First-principles data

SnGe11 (No. 8) | HISS | near-Fermi-level density of states (DOS, window half-width ≈ 0.4 eV) 0.006 states/eV per atom
Mo3VS6Se2 (No. 44), Te on the Se site (Te_{Se}), 1-in-4 replacement | rVV10 (remark: doubtful) | near-Fermi-level density of states (DOS, window half-width ≈ 0.4 eV) 0.390 states/eV per atom